Zr5RhZn4 (110) [#123], film thickness 4.7 Å
functional: PET-OMat-S (machine-learned potential)
surface energy σ: 1.5 J/m2

TiAl2 [#141], substitutional Mg on the Ti site, 12.5% Mg doping
functional: LDA
DOS near E_F (about ±0.4 eV): 0.452 states/eV per atom

Sr4OCl6 (strontium oxide chloride) [#186], substitutional Pb on the Sr site (10-fold site), substituted fraction x = 1/16
functional: HSE06
ΔE_sub: 4.1 eV

ordered In0.5Ga0.5Se [#25], isolated sheet, 1 monolayer
functional: rVV10
calculated min. direct gap: 1.485 eV

ZrIr2In [#139]
functional: HSE06
calculated band gap E_g: 0.0 eV

ordered Hf0.75Ti0.25S2 [#166], isolated sheet, layer count 2
functional: HSE06+D3
calculated min. direct gap: 1.492 eV

Hf2MoSi2 [#127]
functional: PET-MAD-S 1.6 (machine-learned potential)
bulk modulus B_0: 161 GPa

Rh3Cu [#139], substitutional Ag on the Cu site, 10% Ag doping
functional: PBEsol
DOS near E_F (about ±0.4 eV): 1.472 states/eV per atom

ordered GaTe0.5S0.5 [#12], isolated sheet, 1 monolayer
functional: r2SCAN+D3(BJ)
E_vac − E_CBM: 4.0 eV

Sr3Rh2Zn [#167]
functional: optB88-vdW
remark: doubtful: the average over energy may be far from the value at the Fermi level itself, and can even change the other way
DOS near E_F (about ±0.4 eV): 0.515 states/eV per atom

MgHfAs2 [#160], substitutional Se on the As site (site 1 of 2), substituted fraction x = 1/32
functional: r²SCAN
DOS near E_F (about ±0.4 eV): 0.211 states/eV per atom

MoCr (111) [#227], film thickness 13.8 Å
functional: PBEsol
work function Φ: 4.3 eV

Ta2W2O11 [#166]
functional: HSE06+D3(BJ)
remark: doubtful: it includes the strain energy of another functional's geometry
formation energy per atom: -2.4 eV atom⁻¹

NaAgAlBS4 [C2]
functional: r²SCAN
optical transition energy (median): 6.835 eV

Sc2In2GaN5 [C2/m], (100) surface, 9.2 Å film
functional: HSE06
remark: doubtful: it includes the strain energy of another functional's geometry
surface energy σ: 2.9 J/m2

CdHg3STe3 [Amm2]
functional: MACE-MPA-0 (machine-learned potential)
Hill-averaged shear modulus G_H: 13.73 GPa
isotropic Young's modulus in the Voigt–Reuss–Hill (VRH) scheme: 36.55 GPa
polycrystalline Poisson's ratio ν (Hill average): 0.331
aggregate compressional wave velocity V_P: 2.815 km/s
v_t (polycrystal): 1.417 km/s
θ_D^el: 145.6 K

ZrSnO4 (010) [#15], film thickness 10.6 Å
functional: PBEsol
E_vac − E_CBM: 4.7 eV

Pb3SnO6 [#148], substitutional In on the Pb site (site 1 of 2), 16.7% In doping
functional: r2SCAN+rVV10
net spin magnetization integrated over the cell: 1 μB
largest local magnetic moment (spin contribution): 0.119 μB

CaPtAs (110) [#26], film thickness 3.9 Å
functional: PBEsol
E_vac − E_CBM: 2.4 eV

MoSTe [Pnma], Br substituting for S, 1 in 8
functional: r2SCAN+D3(BJ)
unit-cell edge length a: 13.90 angstrom
unit-cell parameter b: 3.348 angstrom
c lattice constant: 5.757 angstrom
mean dopant–neighbour distance over the 3 closest atoms: 2.600 angstrom
ΔV_atom/V_atom: 0.712 %

K2CdSbH [P21/m], (010) surface, 7.2 Å film
functional: HSEsol
calculated min. direct gap: 1.828 eV

HfWN [P3m1]
functional: HSE12s+SOC
calculated band gap E_g: 0.0 eV

Mg3SnSe4 (100) [#121], film thickness 9.2 Å
functional: MS0
work function Φ: 5.4 eV

InSbTe3 [#10], isolated sheet, layer count 2
functional: LDA
remark: doubtful: the k-mesh, or the interpolation on it, may be too coarse
DOS near E_F (about ±0.2 eV): 0.398 states/eV per atom